DFT results

InCdAsTe (Pmn21) | HSE06 hybrid DFT | calculated direct band gap: 0.82 eV | bandgap calculated with spin–orbit coupling (SOC): 0.61 eV
Ba17HgSb6B6O18 (P31m) | HSEsol | net spin moment: 0.00 μB per atom
GaCoNi2 (I4/mmm) | r2SCAN meta-GGA | E_f: -0.18 eV per atom
BaPbTe2 (Fd-3m) | r2SCAN meta-GGA | mass density: 6.31 g/cc | formation energy ΔEcp relative to the most competing phases: 32 meV atom⁻¹ | E_coh: 3.63 eV per atom